r2SCAN+D3(BJ)-ATM run on CdZnS2 (Pmc21, No. 26) finished: volume = 22.1 Å³/atom
GGA-PBEsol run on TbIrSi3 (I4mm) finished: volume = 16.8 Å³/atom